Simulation summary

[r2SCAN+D3(BJ)] intermetallic Sr2Mg5Ga3 [Amm2, No. 38] (remark: doubtful: it includes the strain energy of another functional's geometry): energy relative to the composition-weighted average of SrGa4 and SrMg4 in their I4/mmm forms = -121.0 meV atom⁻¹
[r2SCAN meta-GGA] intermetallic Sr2MgGa7 [C222, No. 21] (remark: doubtful: the cell and its end members may not have kept one structure): energy relative to the composition-weighted average of SrGa4 and SrMg4 in their I4/mmm forms = -49.89 meV atom⁻¹